compound & space group & system & functional & remark & solution energy (against bulk Sb) [eV] \\
\hline
Ru & No. 194 & point defect Sb$_{Ru}$ & r²SCAN & not checked against measurements & 0.75 \\